Substitutional lead on the germanium site (Pb<sub>Ge</sub>) (next to 4 Co) in Co<sub>3</sub>Ge<sub>4</sub>RuSr<sub>2</sub> (space group #21) (on 1 of 12 sublattice sites) was studied in SOGGA11 (remark: doubtful: it includes the strain energy of another functional's geometry), where its substitution energy E<sub>sub</sub> equals 1.2 eV.

Sn substituting for Ni in MgNi2O4 (space group Cmcm) (1 in 12) was studied in HSE (remark: doubtful: it includes the strain energy of another functional's geometry), where its substitution energy E<sub>sub</sub> equals -2.2 eV.

Si substituting for Ge in Ni5Ge3 (space group P63/mcm) (1 in 12) was studied in PET-MAD-S 1.6 (machine-learned potential), where its substitution energy E<sub>sub</sub> equals -0.7 eV.

Within BEEF-vdW, Hf substituting for Zr in ZrIr2In (space group P4/mmm) (1 in 8) (remark: doubtful: it includes the strain energy of another functional's geometry) is found to have a substitution energy E<sub>sub</sub> of -0.1 eV.

Within SevenNet-0 (machine-learned potential), substitutional iron on the copper site (Fe<sub>Cu</sub>) (site 1 of 2) in Cu<sub>2</sub>Ti (space group #194) (on 1 of 24 sublattice sites) is found to have a substitution energy E<sub>sub</sub> of -0.1 eV.

Within DFT-LDA, substitutional platinum on the copper site (Pt<sub>Cu</sub>) in chalcopyrite BCuSe<sub>2</sub> (space group #122) (on 1 of 10 sublattice sites) (remark: doubtful: it includes the strain energy of another functional's geometry) is found to have a substitution energy E<sub>sub</sub> of 1.4 eV.

Within r²SCAN, Mg substituting for Ge in Cr3Ge (space group Pm-3n) (1 in 8) is found to have a substitution energy E<sub>sub</sub> of 2.6 eV.

Within GGA-PBEsol, substitutional zinc on the lithium site (Zn<sub>Li</sub>) in AcBi<sub>2</sub>KLi<sub>2</sub> (space group #164) (on 1 of 8 sublattice sites) is found to have a substitution energy E<sub>sub</sub> of 1.0 eV.

Within r2SCAN+rVV10, Na substituting for Sc in Sc4C3 (space group I-43d) (1 in 16) (remark: doubtful: it includes the strain energy of another functional's geometry) is found to have a substitution energy E<sub>sub</sub> of 4.3 eV.

In substituting for Ag in Sr3CaAg4 (space group P4/mmm) (1 in 16) was studied in r2SCAN+SOC (remark: doubtful: it includes the strain energy of another functional's geometry), where its substitution energy E<sub>sub</sub> equals -0.6 eV.

Substitutional platinum on the palladium site (Pt<sub>Pd</sub>) (site 2 of 2) in D022 Pd<sub>3</sub>Ta (on 1 of 27 sublattice sites) was studied in GGA-PBEsol, where its substitution energy E<sub>sub</sub> equals -0.4 eV.

Sb substituting for Sn (10-fold site) in In3Au3PdSn2 (space group P3m1) (1 in 8) was studied in r²SCAN, where its substitution energy E<sub>sub</sub> equals 0.3 eV.

Within r²SCAN, substitutional carbon on the sulfur site (C<sub>S</sub>) in InPd<sub>2</sub>S<sub>3</sub> (space group #164) (on 1 of 18 sublattice sites) is found to have a substitution energy E<sub>sub</sub> of 3.5 eV.

Substitutional cadmium on the gallium site (Cd<sub>Ga</sub>) (site 1 of 4) in Ga<sub>6</sub>P<sub>5</sub>Sb (space group #8) (on 1 of 18 sublattice sites) was studied in PET-OMat-S (machine-learned potential), where its substitution energy E<sub>sub</sub> equals 0.7 eV.

Within PET-MAD-S 1.6 (machine-learned potential), substitutional germanium on the bismuth site (Ge<sub>Bi</sub>) in BaBiCu (space group #194) (on 1 of 8 sublattice sites) is found to have a substitution energy E<sub>sub</sub> of 0.7 eV.

Substitutional sulfur on the tellurium site (S<sub>Te</sub>) in Sb<sub>2</sub>Se<sub>2</sub>Te (space group #166) (on 1 of 7 sublattice sites) was studied in PET-OMat-S+D3(BJ) (machine-learned potential), where its substitution energy E<sub>sub</sub> equals -0.3 eV.

Substitutional indium on the silver site (In<sub>Ag</sub>) (6-fold site) in Ag<sub>3</sub>S<sub>8</sub>Zr<sub>3</sub> (space group #166) (on 1 of 6 sublattice sites) was studied in PET-OMat-S (machine-learned potential), where its substitution energy E<sub>sub</sub> equals -2.0 eV.

Within MACE-MPA-0 (machine-learned potential), substitutional tantalum on the niobium site (Ta<sub>Nb</sub>) (site 2 of 2) in Nb<sub>3</sub>S<sub>6</sub>Sn (space group #182) (on 1 of 12 sublattice sites) is found to have a substitution energy E<sub>sub</sub> of 0.0 eV.

Substitutional manganese on the hafnium site (Mn<sub>Hf</sub>) in CuHfSn (space group #129) (on 1 of 8 sublattice sites) was studied in PET-OMat-S (machine-learned potential), where its substitution energy E<sub>sub</sub> equals 1.4 eV.

Within r2SCAN+SOC, Si substituting for Bi in Ag2SnBiTe4 (space group P2/m) (1 in 4) (remark: doubtful: it includes the strain energy of another functional's geometry) is found to have a substitution energy E<sub>sub</sub> of 1.0 eV.

Within HSE, substitutional molybdenum on the titanium site (Mo<sub>Ti</sub>) in CrTi<sub>2</sub>Zn (space group #123) (on 1 of 16 sublattice sites) is found to have a substitution energy E<sub>sub</sub> of 0.3 eV.

Substitutional silver on the lithium site (Ag<sub>Li</sub>) (next to 6 Cl) in ordered LiCl<sub>0.75</sub>Br<sub>0.25</sub> (space group #221) (on 1 of 16 sublattice sites) was studied in SevenNet-l3i5 (machine-learned potential), where its substitution energy E<sub>sub</sub> equals 2.9 eV.

Substitutional mercury on the aluminum site (Hg<sub>Al</sub>) in ordered Ga<sub>0.5</sub>Al<sub>0.5</sub>Sb (space group #122) (on 1 of 10 sublattice sites) was studied in PET-OMat-S (machine-learned potential), where its substitution energy E<sub>sub</sub> equals 0.7 eV.

Within PET-OMAD-S (machine-learned potential), substitutional titanium on the scandium site (Ti<sub>Sc</sub>) (site 3 of 3) in Pt<sub>4</sub>Sc<sub>5</sub>Sn (space group #123) (on 1 of 20 sublattice sites) is found to have a substitution energy E<sub>sub</sub> of 1.0 eV.

Within r2SCAN+rVV10, substitutional bismuth on the tellurium site (Bi<sub>Te</sub>) (site 5 of 6) in HfMo<sub>3</sub>Se<sub>2</sub>Te<sub>6</sub> (space group #156) (on 1 of 24 sublattice sites) is found to have a substitution energy E<sub>sub</sub> of 1.6 eV.

Within MACE-MPA-0 (machine-learned potential), substitutional cobalt on the silicon site (Co<sub>Si</sub>) in Si<sub>2</sub>Ta (space group #153) (on 1 of 18 sublattice sites) is found to have a substitution energy E<sub>sub</sub> of 0.8 eV.

Within GGA-PBEsol, substitutional phosphorus on the silicon site (P<sub>Si</sub>) (site 4 of 6) in CSi<sub>11</sub> (space group #115) (on 1 of 44 sublattice sites) is found to have a substitution energy E<sub>sub</sub> of -0.2 eV.

Within r²SCAN, substitutional titanium on the zirconium site (Ti<sub>Zr</sub>) in N<sub>3</sub>Sc<sub>2</sub>Zr (space group #164) (on 1 of 4 sublattice sites) is found to have a substitution energy E<sub>sub</sub> of 0.3 eV.

Substitutional ruthenium on the strontium site (Ru<sub>Sr</sub>) in scheelite-type MoO<sub>4</sub>Sr (space group #88) (on 1 of 4 sublattice sites) was studied in GGA-PBEsol, where its substitution energy E<sub>sub</sub> equals 9.6 eV.

Substitutional phosphorus on the arsenic site (P<sub>As</sub>) (site 1 of 3) in As<sub>4</sub>Ca<sub>2</sub>MnNi<sub>3</sub> (space group #21) (on 1 of 12 sublattice sites) was studied in DFT-LDA (remark: doubtful: it includes the strain energy of another functional's geometry), where its substitution energy E<sub>sub</sub> equals -0.4 eV.

Substitutional iron on the silicon site (Fe<sub>Si</sub>) in D03 Mn<sub>3</sub>Si (on 1 of 8 sublattice sites) was studied in r2SCAN+rVV10 (remark: doubtful: the cells may be in different spin or electronic states, so their differences needn't come from the stated change), where its substitution energy E<sub>sub</sub> equals 4.8 eV.

Within AM05, substitutional platinum on the palladium site (Pt<sub>Pd</sub>) (next to 3 Al and 8 Mg) in ordered Mg<sub>2</sub>PdGa<sub>0.5</sub>Al<sub>0.5</sub> (space group #187) (on 1 of 8 sublattice sites) (remark: doubtful: it includes the strain energy of another functional's geometry) is found to have a substitution energy E<sub>sub</sub> of -0.7 eV.